Calculations on ZnZr2C in Cmcm with the RPA on formation and cohesion (on r2SCAN's orbitals) (remark: from hcp Zr) yield a RPA formation energy of -0.68 eV per atom.
Calculations on VNbO4 in Pbcn with HSE yield a ΔH_f of -2.76 eV per atom.
Calculations on LiVF5·H2O in C2 with r2SCAN+U yield a calculated direct gap E_g^dir of 1.47 eV.
Calculations on Be8Ru3Ti in P3m1 with the RPA on formation and cohesion (on r2SCAN's orbitals) yield an atomisation energy per atom within the random phase approximation (RPA) of 4.58 eV per atom.